First-principles data

Formula & Symmetry & System & Functional & Result \\
\hline
Cs2ZnSnTe4 & I-42m & (100) surface, 13.5 Å film & hybrid DFT (HSE06) & calculated band gap 1.99 eV \\
BaSc2As2 & No. 139 & (1 0 0) slab, 4.4 Å film & DFT (PBEsol) & work function 3.26 eV \\